DFT results

| formula | case | theory | remark | result |
|---|---|---|---|---|
| O vacancy with added H near the amorphous Al$_{2}$O$_{3}$/amorphous InGaZnO$_{4}$ interface | in the amorphous InGaZnO$_{4}$, 6.6 Å away from interface 2 | DFT-HSE06 | one site in one model; the passivant doesn't stay bonded at the defect | net spin moment of the cell at charge +3 0.00 μB; shortest interatomic distance from the H atom to a bonded neighbour, O, charge state +3 0.991 Å; IAO charge of the H atom, charge state +3 0.39 e |
| an O vacancy with added N near the interface of amorphous SiO2 on amorphous InGaZnO4 | 0.8 Å into the amorphous InGaZnO4 from interface 1 | DFT-HSE06 | one site in one model | net spin moment of the cell at charge +3 2 μB; shortest interatomic distance from the N atom to a bonded neighbour, O, charge state +3 1.204 Å; IAO charge of the N atom, charge state +3 -0.21 e; largest local magnetic moment by Hirshfeld analysis, on O, charge state +3 0.83 μB |
| C on Si's site near the interface of nitrided SiO2 on the polar faces of 4H-SiC | 5.8 Å into the 4H-SiC from interface 1, the Si face, (0001), of 4H-SiC against nitrided SiO2, at a site bonded to 4 C | DFT-HSE06 | one site in one model | net spin moment of the cell at charge -1 1 μB; distance from the C atom to its nearest bonded neighbour, C, charge state -1 1.53 Å; IAO charge of the C atom, charge state -1 0.00 e; largest local magnetic moment by Hirshfeld analysis, on C, charge state -1 0.44 μB |
| Na substituting for Sn in free-standing monolayer 1T-SnS$_{2}$ | - | DFT-HSE06 | the same atoms are lower as another defect; such sites, shapes and spins missed their lab check | μ$_{spin}$, net, at charge -2 1 μB |
| regular near-interface Si-Si bond in a nitrided-SiO$_{2}$/Si(001) stack | d = 1.2 Å into Si from interface 1, site coordinated by 1 N and 3 Si atoms | DFT-HSE06 | one site in one model | net spin moment of the cell at charge 0 0.00 μB; closest Si–Si distance across the vacancy at charge 0 2.51 Å |
| V_Si near the Si$_{4}$O$_{5}$N$_{2}$/Si(001) interface | 1.8 Å deep on the Si side of interface 2, 4 Si bonds at the site | DFT-HSE06 | one site in one model | net spin moment of the cell at charge +2 0.00 μB; closest Si–Si distance across the vacancy at charge +2 3.64 Å |
| O adatom on a freestanding 2H-WSe$_{2}$ monolayer | - | DFT-HSE06 | the same atoms are lower as another defect; such sites, shapes and spins missed their lab check | μ$_{spin}$, net, at charge 0 0.0 μB; minimum O–Se distance for defect charge 0 1.64 Å; vertical distance of O above the outermost atomic plane, charge 0 1.50 Å; net Bader charge of O in the 0 charge state -1.00 e; μ$_{spin}$, net, at charge -1 1 μB; minimum O–Se distance for defect charge -1 1.65 Å |
| interstitial H near the interface of HfO$_{2}$/SiO$_{2}$ on Si(110) | 5.2 Å into the amorphous HfO2 from interface 3, the second interface of SiO2 with HfO2, bonded to 1 O at charge +1, bonded to 2 Hf at charge -1 | DFT-HSE06 | one site in one model | net spin moment of the cell at charge +1 0.00 μB; shortest interatomic distance from the H atom to a bonded neighbour, O, charge state +1 0.968 Å; IAO charge of the H atom, charge state +1 0.39 e |
| In dangling bond (backed by two As and one O) with Si in place of the In near the interface of HfO2 on In-terminated InAs(001) | 0.2 Å deep in InAs, from interface 1 at its cation-terminated top (001) face bordering HfO$_{2}$ | DFT-HSE06 | one site in one model; its depth differs with its charge | net spin moment of the cell at charge +2 0.00 μB; shortest interatomic distance from the Si atom to a bonded neighbour, O, charge state +2 1.596 Å; IAO charge of the Si atom, charge state +2 0.96 e |
| an O vacancy near the interface of amorphous HfO2 on amorphous In3GaZn2O8 | 5.5 Å into the amorphous HfO2 from interface 2, at a site bonded to 3 Hf | DFT-HSE06 | one site in one model | net spin moment of the cell at charge 0 0.00 μB; closest Hf–Hf distance across the vacancy at charge 0 3.46 Å |
| neighbouring pair of Se vacancies, one in the top and one in the bottom Se sublayer, in free-standing monolayer 1T-ZrSe$_{2}$ | - | DFT-HSE06 | the same atoms are lower as another defect; the spin is unsure; a carrier spreads over the cell; such sites, shapes and spins missed their lab check | μ$_{spin}$, net, at charge +2 2 μB; μ$_{spin}$, net, at charge +1 3 μB; μ$_{spin}$, net, at charge 0 4 μB |
| single NO molecule on a pristine freestanding hexagonal SiO$_{2}$ bilayer | in its physisorption well on the way in | RPBE-D3(0) on r²SCAN+rVV10 geometries | - | net spin magnetic moment μ$_{s}$ 1 μB |
| missing O atom near the interface of amorphous HfO$_{2}$ with amorphous InGaZn$_{4}$O$_{7}$ | interface 2, depth 2.9 Å into a-InGaZn$_{4}$O$_{7}$, CN(Ga) = 1, CN(Zn) = 3 | DFT-HSE06 | one site in one model | net spin moment of the cell at charge 0 0.00 μB; closest Zn–Zn distance across the vacancy at charge 0 2.49 Å |
| interstitial H near the HfO$_{2}$/Si(001) interface | 0.3 Å into the Si from interface 1, the upper (001) face of Si against HfO2, bonded to 1 O at charge +1, bonded to 2 Hf at charge -1 | DFT-HSE06 | one site in one model; its depth differs with its charge | net spin moment of the cell at charge -1 0.00 μB; shortest interatomic distance from the H atom to a bonded neighbour, Hf, charge state -1 2.018 Å; IAO charge of the H atom, charge state -1 -0.33 e |
| interstitial H near the interface of HfO2 on In-terminated InP(001) | 1.5 Å into the InP from interface 2, the lower cation-terminated (001) face of InP against HfO2, bonded to 1 P at charge +1, bonded to 1 P at charge -1 | DFT-HSE06 | one site in one model | net spin moment of the cell at charge -1 0.00 μB; shortest interatomic distance from the H atom to a bonded neighbour, P, charge state -1 1.413 Å; IAO charge of the H atom, charge state -1 0.00 e |
| Sc adatom on a freestanding 2H-WS$_{2}$ monolayer | - | DFT-HSE06 | such sites, shapes and spins missed their lab check | μ$_{spin}$, net, at charge +2 1 μB; minimum Sc–S distance for defect charge +2 2.50 Å; vertical distance of Sc above the outermost atomic plane, charge +2 1.70 Å; net Bader charge of Sc in the +2 charge state 1.54 e; μ$_{spin}$, net, at charge +1 2 μB; minimum Sc–S distance for defect charge +1 2.52 Å |